* β-La2WO6 in P212121, W on La's site, site 4a at 0.07 0.08 0.92, in the growth that favours it most: r²SCAN with HSE06 band edges (remark: further charges may be stable) formation energy at the VBM for charge state +3 -8.14 eV, formation energy at the VBM for charge state +2 -4.46 eV, formation energy at the VBM for charge state +1 -0.92 eV, formation energy at the VBM for charge state 0 2.72 eV, formation energy at the VBM for charge state -1 6.57 eV, formation energy at the VBM for charge state -2 10.23 eV
* BaGeO3 in P212121, interstitial Ge, in the growth that favours it most: r²SCAN with HSE06 band edges formation energy at the VBM for charge state +1 0.09 eV
* ordered Ba1.5Sr1.5SbN in #194, antimony-on-nitrogen antisite, Δμ at the growth limit of lowest defect ΔH_f: r²SCAN+rVV10 with HSE06 band edges formation energy at the VBM for charge state +1 3.13 eV, formation energy at the VBM for charge state 0 3.37 eV
* weberite-type O7TaY3 in #20, tantalum self-interstitial, Δμ at the growth limit of lowest defect ΔH_f: r²SCAN with HSE06 band edges formation energy at the VBM for charge state +1 0.34 eV